Task: estimate the DFT (LDA) result for polar orthorhombic (Pca21) ZrO2 with In on 6.25% of the cation sites and compensating vacancies on 1.56% of the O sites ((001) film at 0% biaxial strain, one quasi-random Zr30In2O63 cell, uniform polarization reversal through the tetragonal structure) (remark: the same calculation in r2SCAN+rVV10 missed its lab check; real films switch at far lower fields).
Answer: intrinsic coercive field from the path's steepest slope (forward) 8.2 MV/cm and intrinsic coercive field from the path's steepest slope (backward) 8.4 MV/cm